Computed values

Task: estimate the r2SCAN+rVV10 result for CaPb(OH)<sub>4</sub> (P2/m).
Answer: net spin moment 0.00 μ_B/atom

Q: What does HSE (25% exact exchange in Si, 33% in Ge) defect energies in mass action give for SiGe grown at 900 °C with 47% Ge and Ga doping of 10^20.18 cm⁻³ (remark: in holes, at the solubility limit)?
A: The log10 doping limit (cm⁻³) is 20.24.

Q: What does r2SCAN+rVV10 give for Tl<sub>2</sub>CuCoCl<sub>6</sub> (C2/m)?
A: The mean atomic volume is 22.9 A^3/atom.

Q: What does PBEsol give for Al2O3: α-Al2O3 with 1 Al, 1 F and 2 N added, and 3 O removed, in charge state +2, structure 2ded0c?
A: The E<sub>rel</sub> (start = 0) is -0.11 eV.

Q: What does r2SCAN give for ZrTa<sub>3</sub>C<sub>4</sub> (C2/m)?
A: The net spin moment is 0.00 μ_B/atom.

Q: What does PBEsol give for Pt on BO2-ended BaZrO3 at −2% strain, with Ti in its skin, Ru first?
A: The interfacial work of separation is 3.87 J m-2.

Task: estimate the r2SCAN result for Ni<sub>7</sub>Cd<sub>2</sub>B<sub>7</sub> (Pmmn).
Answer: formation energy per atom -0.20 eV/atom

Q: What does r2SCAN give for the (130) surface of Mg<sub>5</sub>Cu<sub>3</sub>Sb<sub>5</sub> (Imm2)?
A: The specific surface energy is 0.74 J m-2.

Q: What does r2SCAN give for BaIr<sub>2</sub>Al<sub>2</sub> (P4/nmm)?
A: The formation energy per atom is -0.76 eV/atom.

Q: What does PBE give for the (101) surface of L10 TaIr?
A: The work function φ is 4.41 eV.

Task: estimate the r2SCAN result for GeSi<sub>10</sub>N<sub>12</sub> (I-43m).
Answer: ρ 3.25 g/cm³, energy above the lowest-energy combination of other phases 57 meV per atom and cohesive energy 5.81 eV/atom

Task: estimate the r2SCAN+rVV10 result for the (001) surface of LuHSe (P4/nmm).
Answer: specific surface energy 0.37 J m-2